1. CdCsSe3Y (space group #63), point defect Cs_Cd: r²SCAN+rVV10 with HSE06 band edges emission width at 300 K (electron capture at charge 0) 0.45 eV
2. CuLa3Se7Sn (space group #173), point defect V_Sn: r²SCAN+rVV10 with HSE06 band edges (remark: further charges may be stable) unpaired electrons (charge +1) 1, unpaired electrons (charge 0) 0.00, unpaired electrons (charge -2) 0.00, unpaired electrons (charge -4) 0.00
3. AlHf2Pd2Sb (space group #122), point defect V_Al: r²SCAN with HSE06 band edges transition level above valence band (+3/+2) 0.06 eV, transition level below conduction band (+3/+2) 0.63 eV, transition level above valence band (+2/+1) 0.20 eV, transition level below conduction band (+2/+1) 0.49 eV, transition level above valence band (+1/0) 0.32 eV, transition level below conduction band (+1/0) 0.37 eV
4. bixbyite In2O3, Ga_In–V_O center: HSE06 hybrid DFT (remark: shallow levels aren't counted) only stable charge 2 e
5. Ru2ScTi(111) surface (space group #225), terminated by a half-occupied layer of Sc over Ru: r2SCAN meta-GGA work function 3.55 eV
6. beta-Si3N4 (space group P63/m), interstitial C: r²SCAN with HSE06 band edges unpaired electrons (charge -2) 0.00
7. PdSe2 (space group #14), point defect P_Se: r²SCAN+rVV10 with HSE06 band edges (remark: further charges may be stable) unpaired electrons (charge 0) 1, unpaired electrons (charge -1) 0.00
8. CaGeMg (space group #62), point defect Ca_i: r²SCAN with HSE06 band edges (remark: further charges may be stable) transition level above valence band (+2/+1) 0.24 eV, transition level below conduction band (+2/+1) 0.05 eV, transition level above valence band (+1/0) 0.28 eV, transition level below conduction band (+1/0) 0.01 eV
9. Rb2Se2Te(010) surface (space group #36), terminated by Te over 2 Se: r²SCAN+rVV10 outer atoms move out from slab middle (Te) 0.15 Å
10. Nb4Si3V(110) surface (space group #140), terminated by V2Si2 over 2 Nb: r2SCAN meta-GGA work function 4.57 eV
11. LiCa7Ge3H3 (space group Pnma), Ca on Li's site: DD-RSH-CAM transition level above valence band (+1/0) 1.23 eV, transition level below conduction band (+1/0) 0.01 eV
12. C12H12Dy2N2O16(10-1) surface (space group #2), terminated by H (out of HO) over H (out of DyH), a half-occupied layer of O, H, O, a half-occupied layer of O, Dy (out of DyH), 2 C, O (out of HO) and H, from the bulk band edges: HSE06 hybrid DFT (remark: 4f levels left out) ionization energy 7.90 eV
13. orthorhombic F3Y, point defect Ti_Y: r²SCAN with HSE06 band edges emission width at 300 K (electron capture at charge +1) 0.83 eV
14. AgPS4Zn (space group #33), point defect V_S, site 4a at 0.17 0.95 0.85: r²SCAN with HSE06 band edges (remark: further charges may be stable) unpaired electrons (charge +2) 0.00, unpaired electrons (charge +1) 1, unpaired electrons (charge 0) 0.00
15. CuGaSiSe4 (space group I-4), (100) surface, ending in half a plane of Se over CuGaSi: r2SCAN meta-GGA filled surface states above valence top 0.44 eV, tensile surface stress averaged over directions -0.1 N/m
16. ordered Zr0.25Ti0.75N(100) surface (space group #221), terminated by Ti2N2 over ZrTiN2: r2SCAN meta-GGA work function 2.90 eV